Crystal, Symmetry, System, Functional, Isotropic part of the surface stress tensor (positive for tension) [N/m]
AlGe3Y2, Pnma, "(100) face, top layer Ge, then Al", DFT-r2SCAN, 0.6
L21 Ag2InTb, -, "(111) face, top layer half a layer of In, then Ag", DFT-r2SCAN, 0.7
YNiGe2, Cmcm, "(001) surface, ending in YNiGe2 over YNiGe2", DFT-r2SCAN, 2.5
C3Hf2Ta2, C2/m, "(100) face, top layer half a layer of C, then HfTa", DFT-r2SCAN, 2.4
B4Mn2Mo, Immm, "(112) face, top layer B, then MnB", DFT-r2SCAN, 3.9
Ca2SrZn4, Immm, "(011) face, top layer half a layer of Sr, then Zn", DFT-r2SCAN, 0.0
PbTe3, P4/nmm, "(110) surface, ending in PbTe3 over PbTe3", r2SCAN+rVV10, -0.4
AlAu2U, Pnma, "(100) face, top layer U, then Al", DFT-r2SCAN, 1.3
Cu3Si, I4/mmm, "(114) surface, ending in Cu3Si over Cu3Si", DFT-r2SCAN, 3.6
BaMnSe3Sr, Pnma, "(101) face, top layer Mn, then 3 Se", r2SCAN+rVV10, 0.5
monoclinic wolframite-type CuO4W, -, "(100) face, top layer half a layer of Cu, then O", DFT-r2SCAN, -2.0
B2Ba2ClGdO6, P2_1/m, "(001) face, top layer Ba, then Cl", DFT-r2SCAN, 0.7